DFT results

We ran MACE-MPA-0 (machine-learned potential) on In5AlAs3Sb3 [Amm2] and found that its formation energy is 0.00 eV per atom.

When ordered BiSe₁.₅S₀.₅ [Cm] is calculated with SevenNet-0+D3(BJ) (machine-learned potential), the volume per atom is 25.5 A^3/atom.

When the yttrium iron platinum silicide Y₂FePt₃Si₄ [P4̄m2] is calculated with HSE06, the formation energy is -1.01 eV per atom.

When NbPt₄SSe₉ [P3m1] is calculated with TASK, the mean density of states in a window of roughly ±0.4 eV centred on EF is 0.195 states/eV per atom.